Task: estimate the PBEsol ΔSCF on r2SCAN geometries result for a B–Sc defect pair (B$_{Mg}$–Sc$_{Mg}$) in periclase (magnesium oxide) (charge 0, atom: Sc with 6 O at 2.02 to 2.48 Å, part of the defect) (remark: such values missed their lab check, which had only other elements; less sure, as charge may have moved towards the hole).
Answer: Sc 2p core-level shift with respect to Sc_Mg in the +1 charge state -1.86 eV

Q: What does r2SCAN ΔSCF give for a Sc–Ti defect pair (Sc$_{Al}$–Ti$_{Al}$) in 2H-aluminum nitride (charge +1, atom: Sc with 4 N at 2.03 to 2.08 Å, part of the defect) (remark: such values missed their lab check, which had only other elements)?
A: The Sc 2p core-level shift with respect to Sc_Al in the 0 charge state is 0.62 eV, the Sc 2p BE shift due to initial-state effects, relative to the Sc-on-Al defect at q = 0 is 0.66 eV and the final-state component of the Sc 2p CLS (vs. Sc_Al with q = 0) is -0.04 eV.